| formula | system | method | remark | result |
|---|---|---|---|---|
| HfO$_2$(-111) (monoclinic, hydroxylated, terminal OH 2.3/nm², bridging OH 2.3/nm²) | reaction O-H* + HfCp(NMe2)3 → O-Hf(C5H5)(NMe2)2* + HNMe2 (HfCp(NMe2)3 = (cyclopentadienyl)tris(dimethylamido)hafnium), 1.31 nm² cell, gas at 10 Pa | transition-state theory on ωB97M-V//r2SCAN+rVV10 | r2SCAN+rVV10 missed its lab check on sticking probabilities; a lower path may exist | Arrhenius activation energy referenced to the adsorbed state at 250 °C 0.24 eV; log10 of the surface reaction rate constant relative to the adsorbed state, k in s⁻¹, T = 250 °C 11.6; decadic logarithm of the reverse reaction rate constant, k in s⁻¹, at 250 °C 9.1; log10 of the reaction probability at 250 °C 0.0 |
| amorphous SiO$_2$ film surface with an areal OH density of 4.1/nm² | HfCl4 adsorbed on a full inhibitor layer of phenylphosphonic acid (bound by PhPO3H2 + OH* → PC6H6O3* + H2O; 3.4 per nm²), 1.45 nm² cell | HSE06-D3(BJ)//r2SCAN+rVV10 | not checked against measurements; includes a rearrangement of the surface; one patch of a glass that a learned potential made; the slab has a lower form | non-dissociative adsorption energy (negative if bound) -1.57 eV |
| bare tungsten(110) | reaction Hf(NMe2)4 → C8H23HfN4* + H* (by C-H scission; Hf(NMe2)4 = tetrakis(dimethylamido)hafnium) at a full inhibitor layer of butanethiol (bound by BuSH → C4H9S* + ½ H2; 6.1 per nm²), 1.48 nm² cell, gas at 10 Pa | transition-state theory on optB88-vdW//r2SCAN+rVV10 | not checked against measurements; from a constrained structure, not a true saddle; with estimated vibrations | Arrhenius activation energy referenced to the adsorbed state at 250 °C 7.14 eV; log10 of the surface reaction rate constant relative to the adsorbed state, k in s⁻¹, T = 250 °C -60.3; log10 of the reaction probability at 250 °C -74.0 |
| bare copper(110) | reaction [C4H9S]* + HfCl4 → Cl* + [C4H9S]HfCl3 at a full inhibitor layer of butanethiol (bound by BuSH → C4H9S* + ½ H2; 5.6 per nm²), less one molecule per cell,, 1.08 nm² cell | rev-vdW-DF2//r2SCAN+rVV10 | not checked against measurements; from a constrained structure, not a true saddle; the products lie above the transition state; the top may be a constrained point on the way into the layer | apparent barrier (transition state vs. separated reactants) 0.33 eV |
| bare TiN(100) | reaction PC4H10O3* → C4H8 + PH2O3* at a full inhibitor layer of butylphosphonic acid (bound by BuPO3H2 → PC4H10O3* + ½ H2; 5.6 per nm²), 1.78 nm² cell | optB88-vdW//r2SCAN+rVV10 | r2SCAN+rVV10 missed its lab check on layers' densities and losses; other bonds change too; the saddle may be that of another motion | barrier height 4.25 eV |
| bare ruthenium(0001) | reaction CoCp2 → Co(C5H5)* + C5H5* (CoCp2 = bis(cyclopentadienyl)cobalt) at a full inhibitor layer of butanethiol (bound by BuSH → C4H9S* + ½ H2; 5.7 per nm²), 1.57 nm² cell, gas at 10 Pa | transition-state theory on optB88-vdW//r2SCAN+rVV10 | not checked against measurements; from a constrained structure, not a true saddle; the final products' energy is unknown; the inhibitors move aside, over an unknown barrier; with estimated vibrations | log10 of the net rate per site in s⁻¹ at 150 °C, ignoring competing reactions -52.1; log10 of the net rate per site in s⁻¹ at 250 °C, ignoring competing reactions -42.3; log10 of the net rate per site in s⁻¹ at 350 °C, ignoring competing reactions -35.7 |
| bare molybdenum(110) | reaction [C6H5N]H* + Si(NCO)4 → [C6H5N]Si(NCO)3* + HNCO at a full inhibitor layer of aniline (bound by aniline → C6H6N* + ½ H2; 2.6 per nm²), 1.54 nm² cell, gas at 10 Pa | transition-state theory on rev-vdW-DF2//r2SCAN+rVV10 | not checked against measurements; a higher saddle may lie on the way; no saddle was found; the products lie above the transition state; with estimated vibrations | log10 of the net rate per site in s⁻¹ at 150 °C, ignoring competing reactions -10.4; log10 of the net rate per site in s⁻¹ at 250 °C, ignoring competing reactions -9.6; log10 of the net rate per site in s⁻¹ at 350 °C, ignoring competing reactions -9.0 |